InGaZnO4 (P2/m), Se on O's site, with its cations ordered, in its lowest form at each charge by DD-r2SCAN (remark: not checked against measurements) => lowest principal value of the elastic dipole (positive if it expands the crystal) (charge +2, Fermi level at the valence band top) 16.0 eV, middle principal value of the elastic dipole (positive if it expands the crystal) (charge +2, Fermi level at the valence band top) 19.2 eV, highest principal value of the elastic dipole (positive if it expands the crystal) (charge +2, Fermi level at the valence band top) 35.3 eV
(0001)-oriented β-Si3N4 with surface concentrations of 6.0 × 10¹⁴ NH2/cm² and 6.0 × 10¹⁴ NH/cm², W atom (in Cl4W; bonded to 4 Cl, and to N of the surface) of the adsorbed product of the step N-H* + WCl5 → N-WCl4* + HCl, coverage 0.67 per nm² by r2SCAN+rVV10 (remark: the product may have lower forms) => shortest bond length W-Cl 2.34 Å, longest bond length W-Cl 2.37 Å, bond length W-N (to the surface) 1.74 Å, height above the adsorbate-free surface's top heavy atom 1.7 Å
gaseous TeMe(vinyl), name: methyl(vinyl)tellurium by binary-encounter-Bethe (BEB) theory on Hartree-Fock orbitals with an ωB97M-V threshold (remark: not checked against measurements) => peak total electron-impact ionization cross section 13.1 Å², electron energy at the peak of the ionization cross section 63 eV
gaseous GeBr3⁺, singlet, cation of: tribromogermyl radical by ωB97X-D3(BJ) => Ge-Br distance (center to ligand) 2.189 Å, Br-Ge-Br angle 120 degrees
gas-phase dissociation Et2S2 → CH3CH2SS + C2H5, parent molecule: diethyl disulfide by PBE0-D3(BJ)//ωB97X-D3(BJ) (remark: not checked against measurements) => bond dissociation energy at 0 K 2.36 eV
ZrSi2 (zirconium disilicide) (Cmcm), 0.2 at.% excess Si by r2SCAN + dilute-defect thermodynamics (remark: this method missed its lab check on diffusion in compounds; a lower path may exist) => effective activation energy at 300 °C of diffusion by the Zr vacancy, formation plus migration (along c) 5.14 eV, effective activation energy at 300 °C of diffusion by the divacancy, formation plus migration (along c) 4.15 eV, effective activation energy at 300 °C of diffusion by the Zr interstitial, formation plus migration (along c) 7.92 eV
GeSi3 (P-4m2), Rh on Ge's site, an ordered alloy by DD-RSH-CAM (remark: less sure for a partly filled d or f shell; this method missed its lab check) => transition level above valence band (+1/0) 0.42 eV, transition level below conduction band (+1/0) 0.47 eV, transition level above valence band (0/-1) 0.70 eV, transition level below conduction band (0/-1) 0.20 eV
bare Cu(100), ordered monolayer of the alkyne C6H10 (R-C≡CH → RCC* + ½ H2, R = butyl) by r2SCAN+rVV10 on rev-vdW-DF2 geometries (remark: not checked against measurements; a small difference, which magnifies errors) => reaction energy per added molecule (on going from 3.94 to 4.51 per nm², negative if favourable) -1.4 eV, reaction energy per added molecule (on going from 4.51 to 5.26 per nm², negative if favourable) -1.1 eV
dried amorphous SiO2, with strained, exposed Si and 1.4 free OH per nm², band of the bend of OH bonded to Si (mixed with the Si-O stretch of OH bonded to Si; the lower in wavenumber of 2 such; one mode per cell), 1.5 nm² cell by r2SCAN+rVV10 (remark: one small patch, and a learned potential made the glass) => share of the named motion in the band 63 %
4H-silicon carbide, oxygen substituting for carbon (OC), 4H polytype, hexagonal (h) C site, charge +1, 1 unpaired electron, no free-carrier scattering, 1e20 defects/cm³ by HSE06 (partly with r2SCAN force constants) + T-matrix and Boltzmann transport (remark: the same calculation in r2SCAN missed its lab check on dopants that give free carriers; leaves out scattering by the defect's spin or reorientation; from a small supercell, whose images affect the defect strongly) => mean phonon-defect scattering rate from the mass change alone (2 THz) 0.0014 ns⁻¹, mean phonon-defect scattering rate from the mass change alone (3 THz) 0.0073 ns⁻¹, mean phonon-defect scattering rate from the mass change alone (4 THz) 0.024 ns⁻¹, mean phonon-defect scattering rate from the mass change alone (6 THz) 0.13 ns⁻¹, mean phonon-defect scattering rate from the mass change alone (8 THz) 0.72 ns⁻¹, mean phonon-defect scattering rate from the mass change alone (12 THz) 0.85 ns⁻¹
[TiF(OH)3(H2O)2] in aqueous solution, distorted octahedral, singlet by B3LYP-D4/C-PCM with no outer waters => highest harmonic wavenumber 3837 cm-1
clean NiSi(010) slab (Miller indices referred to the Pnma cell with b shortest), reacted AlMe3 (split into C2H6Al (on Ni and Si) and CH3 (on Si)), coverage 0.89 per nm² by r2SCAN on r2SCAN+rVV10 geometries (remark: the thin slab distorts; the surface is metastable, as it has a lower form; other products may be lower) => work function with the adsorbate 4.56 eV
an isolated pair of neutral V and Sb atoms, lowest electronic state found, head-on collision, by centre-of-mass energy by scalar-relativistic r2SCAN (remark: not checked against measurements; r2SCAN's free V atom has a configuration that isn't the lowest in CCSD(T)) => distance of closest approach (at 1 eV) 1.946 Å, distance of closest approach (at 3 eV) 1.850 Å, distance of closest approach (at 10 eV) 1.649 Å, distance of closest approach (at 30 eV) 1.409 Å, distance of closest approach (at 100 eV) 1.126 Å
gas-phase reaction AuMe3(PEt3) → AuMe3 + PEt3 by a collision-limit estimate on ωB97M(2)//PBE0-D3(BJ) (remark: not checked against measurements) => log10 of an upper bound on the high-pressure rate constant in s⁻¹ (200 °C) -1.6, log10 of an upper bound on the high-pressure rate constant in s⁻¹ (300 °C) 2.1, log10 of an upper bound on the high-pressure rate constant in s⁻¹ (400 °C) 4.7
Si (Fd-3m) with Sb on 1.85% of the Si sites (9.2×10²⁰ cm⁻³), periodic array of neutral dopants, at the undoped r2SCAN lattice, no spin-orbit coupling by DFT (r2SCAN) (remark: the same calculation in HSE06 missed its lab check) => optical effective mass (undoped host with as many electrons in rigid bands) 0.363 m_e, unscreened plasma energy (undoped host with as many electrons in rigid bands) 1.87 eV
F at the Σ5 (310)[001] symmetric tilt grain boundary in fcc Ir, substituting for Ir, 1.07 solute atoms per nm² by LAK + Landauer transport (remark: the same calculation in r2SCAN missed its lab check on pure metals' clean boundaries; may not be converged) => specific resistance added to the clean boundary's 0.012 fΩ m², specific resistance 0.832 fΩ m², mean electron reflection probability 62.6 %, Landauer conductance per area 0.7526 ×10¹⁵ S/m²
W on N's site in free-standing monolayer h-BN by hybrid DFT (HSE06) (remark: the spin is unsure; such sites, shapes and spins missed their lab check) => net spin moment (charge +1) 0.0 μB
gaseous Ta(NtBu)(NH2)3 by PBE0-D3(BJ) => dipole moment 1.48 D, HOMO energy -6.67 eV, calculated HOMO-LUMO gap 6.22 eV, zero-point energy 528.7 kJ/mol, standard entropy at 298 K 492 J/(mol K), harmonic wavenumber of the strongest infrared band 1355 cm-1
Pd5Ti3 (P4/mmm), r2SCAN structure by HSE06 + Boltzmann transport with a constant mean free path (remark: the same calculation in r2SCAN missed its lab check; the lattice has imaginary phonons at 295 K in one or more functionals; the mean Hall coefficient's sign depends on the scattering that is assumed; so anisotropic that a polycrystal's value can lie far from the mean) => ordinary weak-field Hall coefficient at 295 K (negative if electron-like) (field along a) -0.595 ×10⁻¹⁰ m³/C, ordinary weak-field Hall coefficient at 295 K (negative if electron-like) (field along c) 0.975 ×10⁻¹⁰ m³/C, ordinary weak-field Hall coefficient at 295 K (negative if electron-like) (averaged over directions) -0.072 ×10⁻¹⁰ m³/C
polar orthorhombic HfO2 (space group 29) with cation-site Ca at 3.12% and compensating O vacancies on 1.56% of the O sublattice, clamped to the polar phase's (111) plane at -3% biaxial strain, in its own lowest orientation, one quasi-random Hf31CaO63 cell by DFT (PBEsol) (remark: not checked against measurements) => shortest edge of the pseudocubic cell 4.986 Å, middle edge of the pseudocubic cell 5.008 Å, longest edge of the pseudocubic cell 5.166 Å
cyclo[CH2CH2CH2CHCH](ads) on Ti5Si3(0001), Si/Ti-terminated by RPBE//rev-vdW-DF2 (remark: the same calculation in rev-vdW-DF2 missed its lab check; its magnetic state may differ from rev-vdW-DF2's; the program warned about an electronic state) => adsorption energy (negative if bound) -0.69 eV, formation energy (against CH4(g) and H2(g)) 4.68 eV
silicon-I, tungsten interstitial (W_i), charge +1, spin 1/2, about C3v symmetry, nucleus: Si with 4 Si at 2.35 to 2.36 Å, 6.09 Å from the atom with the most spin, mean of 6 alike by r2SCAN on HSE06 geometries (remark: sensitive to the k-mesh) => net spin on the atom (in its Voronoi cell) 0.005 electrons
the gas-phase dissociation SiI3 → SiI2 + I by B2GP-PLYP-D3(BJ)//ωB97X-D3(BJ) (remark: not checked against measurements) => bond dissociation energy at 0 K 1.63 eV
Cl-covered Au(111) (3.4 Cl atoms per nm² on the terrace), etch step *AuCl + *Cl → AuCl2(g) (the Au is an adatom, and takes Cl from the terrace), 1.16 nm² cell by RPBE//r2SCAN+rVV10 (remark: not checked against measurements; the open-shell product is less sure) => reaction energy (to the separated products) 0.36 eV, desorption energy of the gaseous product 1.13 eV, desorption energy of the gaseous product (from its lowest adsorbed form found) 1.14 eV